Computed values

| formula | symmetry | functional | wavenumber of the lowest-lying optical phonon at the Brillouin zone centre (negative if imaginary) [1/cm] |
|---|---|---|---|
| zirconium germanate | C2/m | SevenNet-0+D3(BJ) (machine-learned potential) | 84.00 |